crystal & space group & system & theory & result \\
\hline
Y2NP & #166 & uniaxial strain ε = -0.8% along [1-100] & PET-OMAD-S (machine-learned potential) & energy relative to the unstrained cell 0.577 meV/atom; uniaxial stress, positive in tension -1.262 GPa \\
CrMoN2 & #25 & - & MACE-MPA-0 (machine-learned potential) & bulk modulus 346 GPa \\